{"compound": "short-circuited CoSi2/o-ZrO2/CoSi2 heterostructure (polar Pca2_1 phase, Si-terminated electrodes, all layers (001)-oriented)", "system": "8 cation planes thick, fluorite-type CoSi2 strained to fit the film, abrupt single-domain model, polarization counted from cubic fluorite, at the interface that the polarization points toward", "method": "r²SCAN+rVV10", "remark": "not checked against measurements", "interfacial O–Si contact density (O in the film, Si in the electrode) [per nm²]": 7.5, "shortest O(film)–Si(electrode) distance [Å]": 1.72, "avg. contact length, film O to electrode Si [Å]": 1.72, "interfacial Zr–Si contact density (Zr in the film, Si in the electrode) [per nm²]": 30.0, "shortest Zr(film)–Si(electrode) distance [Å]": 2.83, "avg. contact length, film Zr to electrode Si [Å]": 2.95}